DFT results

## potassium plumbate (K<sub>2</sub>PbO<sub>3</sub>) (P6<sub>3</sub>/mcm, No. 193), (11-20) surface
DFT (r2SCAN) results
remark: with the H2O and NH3 split
ΔΔE_ads(H<sub>2</sub>O − NH<sub>3</sub>) at a metal/metalloid ion site: -0.59 eV

## CaV<sub>5</sub>O<sub>7</sub> (10-1) surface (P2<sub>1</sub>, No. 4)
r²SCAN+U results
remark: with the H2O and NH3 split
ΔΔE_ads(H<sub>2</sub>O − NH<sub>3</sub>) at a metal/metalloid ion site: -0.72 eV